DFT results

HSE06 run on VCoNi2Si5 [Imm2], (010) surface, 7.6 Å film finished: density of states within about 0.2 eV of the Fermi energy = 0.336 states/eV per atom
r2SCAN+D3(BJ) run on ZrSn4S7Se3 [P3m1, No. 156] finished: lattice parameter along the a axis = 3.706 Å, lattice parameter c = 30.06 Å
PBEsol run on Ir2RhCo3(11-20) surface [P3m1, No. 156], 6.6 Å film finished: magnetic moment = 0.92 Bohr magnetons per atom
PBEsol run on Ce2NiGa10 [I4/mmm, No. 139], V_Ga^0 (site 2 of 4), 26-atom cell (remark: doubtful) finished: density of states within about 0.4 eV of the Fermi energy = 1.592 states/eV per atom, DOS spin polarization near EF = 42.69 %, net spin magnetisation per cell = 2.334 μB